DFT results

1. In0.6875Ga0.3125As/In0.1875Al0.8125As0.5Sb0.5 on In0.75Al0.25As(001): HSE06 with spin–orbit coupling CBO (second layer − the first layer) 1.14 eV, VBO (first layer − the second layer) 0.00906 eV, theoretical E_g(first layer) 0.405 eV, theoretical E_g(second layer) 1.55 eV
2. NaSbO3/PbGe0.25Ti0.75O3 heterojunction, strained to CaTi0.75Ge0.25O3 (001): a dielectric-dependent hybrid with spin–orbit coupling (remark: this method failed a lab check: barrier for electrons) CBO (second layer − the first layer) 0.698 eV
3. TiAl(101) on BeAl2O4(100) (olivine structure): r²SCAN+rVV10 (remark: this method failed a lab check: a work of adhesion's change between two substrates) W_sep 1.72 J/m2, work of adhesion (limited to the metal's work of cohesion) 1.72 J/m2, θ_c 99.1 deg
4. NiCl2(0001) on ScVO4(100): r²SCAN+rVV10 W_sep 0.259 J/m2, shortest interfacial contact distance 3.07 Å, interface dipole -0.131 eV
5. 1L antimonene supported on Tl(0001): r²SCAN+rVV10 with HSE06 band edges (remark: this method failed a lab check: a barrier's change between two contacts, against spectra) electron barrier height 0.535 eV, hole barrier height 0.935 eV
6. tetragonal ZrO2(001) on Si2N2O(110): r²SCAN+rVV10 W_sep 2.65 J/m2, shortest interfacial contact distance 1.66 Å, interface dipole -0.446 eV
7. InSe(0001) (P63/mmc)/rhombohedral Al2O3(0001) stack: r²SCAN+rVV10 with HSE06 band edges VBO (film − the substrate) 1.59 eV, CBO (film − the substrate) -5.48 eV
8. NiO(100)/MgO(100) stack: r²SCAN+rVV10 with HSE06 band edges VBO (film − the substrate) 1.22 eV, CBO (film − the substrate) -0.840 eV
9. KInO2 (space group R-3m, No. 166): HSE06 theoretical electronic band gap 3.81 eV
10. Fm-3m NaCl(110) on Pbam Bi2Al4O9(010), fit 2: r²SCAN+rVV10 W_sep 0.383 J/m2, shortest interfacial contact distance 2.31 Å, interface dipole -0.0710 eV
11. La2Th2O7 (space group R-3m): r²SCAN volume 15.5 A^3/atom
12. Ni2Si–Ge(111) interface: r²SCAN with HSE06 band edges electron barrier height 0.543 eV, hole barrier height 0.110 eV
13. MgO(100)/Hf2N2S(0001) stack: r²SCAN+rVV10 with HSE06 band edges VBO (film − the substrate) -2.19 eV, CBO (film − the substrate) 2.75 eV
14. Tb–CdZnTe2(110) interface: r²SCAN interface energy -1.74 J/m2
15. CuScS2(11-20) on BaZnO2(10-10): r²SCAN+rVV10 W_sep 2.10 J/m2, shortest interfacial contact distance 1.91 Å, interface dipole 0.849 eV
16. ZnTe(100)/AuI(001) stack: r²SCAN+rVV10 with HSE06 band edges VBO (film − the substrate) 0.766 eV, CBO (film − the substrate) 0.698 eV
17. I4/mmm In(101) on Fm-3m BaO(100): r²SCAN+rVV10 with HSE06 band edges (remark: this method failed a lab check: a barrier's change between two metals on one substrate) electron barrier height 0.610 eV, hole barrier height 2.62 eV
18. Fm-3m Au(111) on R-3 BiI3(0001): r²SCAN+rVV10 (remark: this method failed a lab check: work of separation) W_sep 0.433 J/m2
19. film of FePt(001) on NaCl(100): r²SCAN+rVV10 with HSE06 band edges (remark: this method failed a lab check: a barrier's change between two metals on one substrate) electron barrier height 3.00 eV, hole barrier height 3.68 eV
20. Fm-3m LaSb(100) on Fm-3m YP(100): r²SCAN+rVV10 W_sep 0.694 J/m2, shortest interfacial contact distance 3.10 Å, contact potential difference -0.247 eV
21. InP(110)/Ba3As14(010) stack, coincidence cell 2: r²SCAN+rVV10 with HSE06 band edges VBO (film − the substrate) 0.488 eV, CBO (film − the substrate) 0.111 eV
22. Ge0.78125Si0.21875/Ge0.65625Si0.34375 heterojunction, strained to Si0.5Ge0.5 (001): HSE06 with spin–orbit coupling CBO (second layer − the first layer) -0.0477 eV, VBO (first layer − the second layer) 0.127 eV, theoretical E_g(first layer) 0.832 eV, theoretical E_g(second layer) 0.911 eV
23. monoclinic MoO2(010) on SnSe(100) (Pnma): r²SCAN+rVV10 (remark: this method failed a lab check: work of separation) W_sep 0.351 J/m2
24. Cd4OS3 (space group I-42m): HSE06 theoretical min. direct gap 1.59 eV, theoretical band gap with SOC 1.58 eV